| compound | space group | system | experiment | functional | remark | result |
|---|---|---|---|---|---|---|
| Nb2P | Pnma | - | - | PBEsol | - | ΔEf -0.89 eV atom⁻¹ |
| AgPd3Sc2 | P4mm | - | - | PBEsol | - | atomic volume 16.8 Å³/atom |
| Cu2SnTe3 | P21/m | - | - | rev-vdW-DF2 | - | DOS near EF (about ±0.4 eV) 0.484 states/eV per atom |
| Hg2Mg5S7 | I-4m2 | - | - | r²SCAN | - | ΔEf -1.25 eV atom⁻¹ |
| Cd2CoHgTe4 | Pmm2 | - | - | PBEsol | doubtful: it relaxed to a cell whose proportions differ from the given one's by over 8% | calculated VBM–CBM gap 0.00 eV |
| Ta3ReS8 | P-6m2 | - | - | LDA | - | DOS near EF (about ±0.4 eV) 0.615 states/eV per atom |
| SiU3 | I4/mmm | - | SiU3 (I4/mcm): band gap = 0 eV (metallic, no gap) | HSE06 | - | calculated VBM–CBM gap 0.00 eV |
| InO4Ta | Cmcm | - | - | PBEsol | - | directional harmonic mean hole mass ⟨1/mh*⟩⁻¹ 1.455 m0 |
| N6Sr | Fddd | - | - | HSE06 | - | calculated minimum direct energy gap 4.940 eV |
| Ga2Al2N3P | R3m | +1% biaxial strain in the (0001) plane | - | r²SCAN | - | cell length a 3.314 Å; unit-cell parameter c 32.88 Å; D_calc 4.243 g/cm3; mean nearest-neighbour distance 1.984 Å; minimum first-shell distance around N 1.891 Å; longest N bond length in the first coordination shell 2.009 Å |
| NbNi2Si2Ta | Pmn21 | - | - | HISS | - | calculated VBM–CBM gap 0.00 eV |
| InNi2Pd | P4/mmm | +1% biaxial strain in the (001) plane | - | r²SCAN | - | atomic volume 14.0 Å³/atom |
| FGeO3PbTl | P-6m2 | at 10 GPa | - | HSE06 | - | calculated minimum direct energy gap 3.566 eV |
| Mo3Se4Te2 | P3m1 | - | - | r2SCAN+D3(BJ) | - | cell length a 3.376 Å; unit-cell parameter c 20.71 Å; D_calc 6.977 g/cm3; mean nearest-neighbour distance 2.593 Å |
| Co12NbTaTi2 | P4/mmm | +1.6% uniaxial strain along [100], other dimensions held | - | r²SCAN | - | DOS near EF (about ±0.4 eV) 1.034 states/eV per atom; E(ε) − E(0) 3.070 meV per atom; σ_uniaxial (tensile > 0) 5.790 GPa |
| Te2V | R3m | - | - | HSE06+D3(BJ) | - | calculated VBM–CBM gap 0.00 eV |
| I2Pb3SeTe | Cm | - | - | PBEsol | - | ΔEf -0.59 eV atom⁻¹ |
| CSe2 | Pbcn | - | - | PBEsol+D3 | - | atomic volume 26.3 Å³/atom |
| Mo2Re2SSe7 | Cm | +1.6% uniaxial strain along [001] | - | LDA | - | DOS near EF (about ±0.4 eV) 0.203 states/eV per atom |
| Mn2Sc | Fd-3m | - | - | PBEsol | - | D_calc 6.402 g/cm3; mean nearest-neighbour distance 2.561 Å; cell length a 6.849 Å; average of the 16 shortest interatomic distances from the Sc site 2.871 Å |
| Cu2O | Imma | +1% biaxial strain in the (010) plane | - | r²SCAN | - | E(ε) − E(0) 0.302 meV per atom; half-trace of the in-plane stress tensor (compression negative) 0.601 GPa |
| Ge3PtSr | I4mm | -1.5% biaxial strain in the (001) plane | - | PET-OMat-S (machine-learned potential) | - | E(ε) − E(0) 3.461 meV per atom; half-trace of the in-plane stress tensor (compression negative) -1.724 GPa |
| BaNi2Si | R3m | - | - | MACE-MPA-0 (machine-learned potential) | without LO-TO splitting | ω_max(Γ) 317 cm⁻¹ |
| AgMnSe4SnZn | C2 | spins 120° spiral | - | HISS | - | net spin moment 0.00 Bohr magnetons per atom |